DFT results

OOH on acac-precovered Ir(111) (3.1 acac/nm²), 1.61 nm² cell, acac: acetylacetonate; rev-vdW-DF2 (remark: the layer rearranges into a lower form than its reference; an adsorbed state may be short-lived; the layer has a lower arrangement that the search missed; the search may have missed a lower arrangement of the layer); closest O(ads)–Ir(surf) contact: 2.02 Å; d(O–O) in the adsorbate: 1.51 Å; O-H bond length of the adsorbed species: 0.99 Å